compound; case; theory; remark; result
Si(110), with one H on each top Si atom; etch step (*Si)(*SiH)2Si(CH3) + HCl(g) → (*Si)(*SiH)SiCl(CH3) + *SiH2 (HCl breaking the Si-Si chain bond), 1.25 nm² cell; r2SCAN+rVV10; this method missed its lab check on barriers; "activation barrier relative to the adsorbed reactants 1.79 eV; saddle-point energy relative to the separated-reactant asymptote 1.63 eV; reverse activation energy 0.40 eV; overall energy barrier (largest rise from any state to a later one) 1.79 eV"
dimerized Ge(100)-(2×1), θ(H) = 1 ML, one H on every dimer atom; reaction Ge-H* + Ti(OiPr)4 → Ge-OiPr* + TiH(OiPr)3 (ligand's swap with surface hydrogen), 1.28 nm² cell; ωB97M-V//r2SCAN+rVV10; "not checked against measurements; crowded by its periodic images"; "activation barrier relative to the adsorbed state 1.33 eV; ΔE_TS with reactants at infinite separation as reference 0.40 eV; ΔE‡_rev (adsorbed products) 0.28 eV"
β-Si₃N₄(0001) (NH₂: 6.0/nm², NH: 6.0/nm²); "reaction N-GaEt2* + NH3 + NH3 → N-GaEt(NH2)* + C2H6 + NH3 (co-reactant's ligand exchange; following N-H* + GaEt3 → N-GaEt2* + C2H6; the grafted Ga is bonded to one N and one NH2 of the surface), 1.50 nm² cell"; RPBE//r2SCAN+rVV10; r2SCAN+rVV10 missed its lab check on barriers; "energy barrier relative to the adsorbed reactants 1.22 eV; saddle-point energy relative to the reactant asymptote 1.12 eV; ΔE‡_rev (adsorbed products → TS) 1.96 eV"
2×1-reconstructed Si(001), otherwise H-terminated; "reaction Si2H5* → SiH* + SiH4(g) (elimination from an adsorbed fragment; the group's SiH3 leaves with one of its own H atoms) at the two atoms of one dimer (Ge-Si2H5 and Ge-H), 2.36 nm² cell"; RPBE//r2SCAN+rVV10; not checked against measurements; kinetic barrier, largest minimum-to-TS energy rise 1.80 eV
bare Cu2O(111); "etch step *Cu + *OH + HCl(g) → *Cu-Cl + H2O(g) (HCl turning OH into H2O; once the site has reacted with 1 HCl), 1.24 nm² cell"; r2SCAN+rVV10; "not checked against measurements; a barrierless path may exist; a higher saddle may lie on the way; other bonds change too; the saddle covers only a later part of the step; the surface is metastable, as it has a lower form"; "activation barrier relative to the adsorbed reactants 0.01 eV; saddle-point energy relative to the separated-reactant asymptote -0.46 eV; overall E_a (max. rise from any state to a later one, incl. desorption) 0.37 eV"
amorphous SiO₂ with a surface OH concentration of 4.1 × 10¹⁴ cm⁻²; "etch step (*O)2SiF2 + SF4(g) → (*O)SiF3 + *OSF3 (SF4 breaking the Si-O back bond; once the site has reacted with 1 HF), at the Si that starts bonded to F at 1.57, F at 1.58, O at 1.59 and O at 1.61 Å, whose 1.61 Å bond breaks, 1.45 nm² cell"; r2SCAN+rVV10; "this method missed its lab check on barriers; a higher saddle may lie on the way; a lower path may exist; one patch of a glass that a learned potential made; one site of one small amorphous model; the surface is metastable, as it has a lower form"; "activation barrier relative to the adsorbed reactants 0.63 eV; saddle-point energy relative to the separated-reactant asymptote 0.02 eV; reverse activation energy 0.40 eV"
hydroxylated anatase TiO2(001), with 4.7 terminal OH per nm²; "reaction O-Ti(NMe2)3* → O-TiH(NMe2)2* + MeN=CH2 (β-hydride elimination; following O-H* + Ti(NMe2)4 → O-Ti(NMe2)3* + HNMe2; the grafted Ti is bonded to one O of the surface), 1.28 nm² cell"; r2SCAN+rVV10; "not checked against measurements; the saddle may be that of another motion; the starting surface has a lower form"; "activation barrier 2.15 eV; ΔE‡_rev (adsorbed products) 0.39 eV; effective energy barrier including the desorption step (largest climb from any state to any later state) 2.67 eV"
a-GeSe; reaction Ge-Se + HCl → Ge-Cl + H-Se of one molecule with one Ge-Se bond, at the bond with the lowest transition state found; rev-vdW-DF2 on r2SCAN+rVV10 geometries; "barely checked against measurements; a learned potential made the glass; probably about 0.2 eV too low, to judge by coupled cluster on molecules; the molecule may have easier ways to react; the attacked bond doesn't fully break"; energy barrier relative to the most stable pre-reaction complex at the bond 0.69 eV
hydroxylated Al₂O₃(0001) of the α phase, with 15.3 bridging OH groups per nm²; "reaction O-AlMeCl* + O → O-AlCl(CH2)* + OH (hydrogen abstraction by a radical; following O-H* + AlMe2Cl → O-AlMeCl* + CH4; the grafted Al is bonded to one O and two OH of the surface), 1.37 nm² cell"; HSE06-D3(BJ)//r2SCAN+rVV10; not checked against measurements; "energy barrier relative to the adsorbed reactants 0.19 eV; saddle-point energy relative to the reactant asymptote -0.13 eV; ΔE‡_rev (adsorbed products → TS) 0.54 eV; overall E_a (max. rise from any state to a later state, incl. desorption) 0.49 eV"
hydrogen-passivated germanium (001) surface with 2×1 periodicity; reaction SnCl2(g) + H* → SnHCl2* (insertion in a surface bond) at a surface Sn atom next to Ge, 2.56 nm² cell; r2SCAN+rVV10; not checked against measurements; "activation barrier relative to the adsorbed state 1.22 eV; ΔE_TS with reactants at infinite separation as reference 0.37 eV; reverse activation energy 1.24 eV; overall energy barrier (largest rise from any state to a later one) 1.22 eV"
pristine β-Ga₂O₃(010); "etch step *OH + *OH → *O + H2O(g) (H2O forming from OH and a neighbouring OH; once the site has reacted with 2 HF), 1.37 nm² cell"; RPBE//r2SCAN+rVV10; "not checked against measurements; a higher saddle may lie on the way; the initial surface may have a lower form; the saddle covers only a later part of the step; the surface is metastable, as it has a lower form"; energy barrier 1.65 eV
clean InAs(001)-β2(2×4); reaction Si2H6(g) → SiH3* + SiH3* (dissociative adsorption) at the two atoms of one dimer (bare As and bare As), the dimer is a top one, 2.96 nm² cell; rev-vdW-DF2//r2SCAN+rVV10; r2SCAN+rVV10 missed its lab check on barriers; "activation barrier relative to the adsorbed state 1.58 eV; ΔE_TS with reactants at infinite separation as reference 1.23 eV; reverse activation energy 1.05 eV; overall energy barrier (largest rise from any state to a later one) 1.58 eV"
amorphous SiOCN containing 11 atomic percent hydrogen (modeled as Si₄₀O₄₀N₁₈C₁₀H₁₄); reaction Si-N + CH3OH → Si-OCH3 + H-N of one molecule with one Si-N bond, at the bond with the lowest transition state found; PBE0-D3(BJ) on r2SCAN+rVV10 geometries; "barely checked against measurements; the glass is a bond-switching model; probably about 0.2 eV too low, to judge by coupled cluster on molecules; the attacked bond doesn't fully break"; energy barrier relative to the most stable pre-reaction complex at the bond 0.90 eV
Ru(10-10) with 1.1 F per nm² on its terrace; etch step *RuF3 + *F → RuF4(g) (the Ru is an adatom, and takes F from the terrace), 0.92 nm² cell; r2SCAN+rVV10; "not checked against measurements; a higher saddle may lie on the way; r2SCAN+rVV10's magnetism here may be an artefact; the initial surface has a lower form"; activation barrier 0.10 eV
otherwise clean InSb(110) surface; "reaction PH3(g) + Cl* → PH2* + HCl(g) (exchange with a surface group; the molecule's H atom bonds to the surface group's Cl atom, and the rest of the molecule stays on the surface) at a surface In atom, a neighbouring Sb bears H, 1.80 nm² cell"; r2SCAN+rVV10; "not checked against measurements; the barrier may be largely the molecule's release from another site; the saddle may be that of another motion"; "activation barrier relative to the adsorbed state 1.29 eV; ΔE_TS with reactants at infinite separation as reference 0.45 eV; ΔE‡_rev (adsorbed products) 0.04 eV; effective energy barrier including the desorption step (largest climb from any state to any later state) 1.83 eV"
amorphous HfO₂ surface with an F coverage of 6.7 nm⁻²; etch step *HfF4 + HCl(g) → *HfF4-Cl + H (on 1 O), where Cl is shared with Hf (HCl splitting its H-Cl bond), at a site where one Hf atom starts bonded to O at 1.96, O at 2.03, O at 2.03, F at 2.16, F at 2.18, F at 2.25, F at 2.43 Å, 1.19 nm² cell; r2SCAN+rVV10; "not checked against measurements; a barrierless path may exist; a higher saddle may lie on the way; one patch of a glass that a learned potential made; one site of one small amorphous model; the saddle covers only a later part of the step; the saddle may be that of another motion; the surface is metastable, as it has a lower form"; "ΔE‡ relative to the initial state 0.44 eV; saddle-point energy relative to the separated reactants -0.62 eV"
clean, fully strained Si₀.₇₅Ge₀.₂₅(001)-2×1, lattice-matched in plane to Si (strain −1.0%); reaction Pb (adatom) + Si (top layer) → Pb (top layer) + Si (adatom) (an adatom's exchange into the top layer), 2.36 nm² cell; r2SCAN+rVV10; "not checked against measurements; a structure isn't fully relaxed; one random arrangement of the alloy"; "activation barrier 1.37 eV; reverse activation energy 1.02 eV"
bare GaSb(110) surface; "reaction PH3(g) → PH2* + H* (dissociative adsorption; PH2 goes to the Ga atom and H to the Sb atom) at two bonded surface atoms (bare Ga and bare Sb), 1.58 nm² cell"; r2SCAN+rVV10; this method missed its lab check on barriers; "activation barrier relative to the adsorbed state 1.44 eV; ΔE_TS with reactants at infinite separation as reference 0.64 eV; reverse activation energy 0.69 eV"
adsorbate-free GaAs(001)-β2(2×4); "reaction H2O(g) → OH* + H* (dissociative adsorption; OH goes to the Ga atom and H to the As atom) at a threefold atom at the trench's edge and the dimer atom that it bears (bare Ga and bare As), 2.55 nm² cell"; RPBE//r2SCAN+rVV10; r2SCAN+rVV10 missed its lab check on barriers; "activation barrier relative to the adsorbed state 1.18 eV; ΔE_TS with reactants at infinite separation as reference 0.90 eV; reverse activation energy 0.98 eV"
hydroxylated rutile SnO₂(110) with 4.7 terminal OH and 4.7 bridging OH per nm²; reaction OH* + phenol → OPh* + H2O (surface group's replacement), 1.29 nm² cell; rev-vdW-DF2//r2SCAN+rVV10; "not checked against measurements; sensitive to the slab's thickness"; "activation barrier relative to the adsorbed state 1.14 eV; ΔE_TS with reactants at infinite separation as reference 0.37 eV; ΔE‡_rev (adsorbed products) 0.92 eV; effective energy barrier including the desorption step (largest climb from any state to any later state) 1.14 eV"
diamond(001)-2x1, H-covered except at the site; reaction NH3(g) → NH2* + H* (dissociative adsorption) at the two atoms of one dimer (bare C and bare C), 1.01 nm² cell; rev-vdW-DF2//r2SCAN+rVV10; r2SCAN+rVV10 missed its lab check on barriers; "activation barrier relative to the adsorbed state 0.53 eV; ΔE_TS with reactants at infinite separation as reference 0.31 eV; reverse activation energy 3.02 eV"
Si₂₈B₆P₄O₇₅ glass (a borophosphosilicate with Si, B and P in the atomic proportions 14:3:2); reaction Si-O + CH3OH → Si-OCH3 + H-O of one molecule with one Si-O bond, at the bond with the lowest transition state found; rev-vdW-DF2 on r2SCAN+rVV10 geometries; "barely checked against measurements; the glass is a bond-switching model; probably about 0.2 eV too low, to judge by coupled cluster on molecules; a higher saddle may lie on the way"; energy barrier relative to the most stable pre-reaction complex at the bond 0.60 eV
monoclinic ZrO₂(1̄11) hydroxylated to 4.5 bridging OH/nm²; reaction O-H* + HfCp(NMe2)3 → O-Hf(C5H5)(NMe2)2* + HNMe2 (first ligand exchange), 1.33 nm² cell; r2SCAN+rVV10; this method missed its lab check on barriers; "energy barrier relative to the adsorbed reactants 0.37 eV; saddle-point energy relative to the reactant asymptote -1.21 eV; ΔE‡_rev (adsorbed products → TS) 1.24 eV; overall E_a (max. rise from any state to a later state, incl. desorption) 0.37 eV"
GaN(0001):H; "reaction GeH4(g) + H* → GeH3* + H2(g) (exchange with a surface group; the molecule's H atom bonds to the surface group's H atom, and the rest of the molecule stays on the surface) at a surface Ga atom, H on three top atoms in four, 1.05 nm² cell"; ωB97M-V//r2SCAN+rVV10; not checked against measurements; "activation barrier relative to the adsorbed state 1.32 eV; ΔE_TS with reactants at infinite separation as reference 0.66 eV; ΔE‡_rev (adsorbed products) 1.07 eV"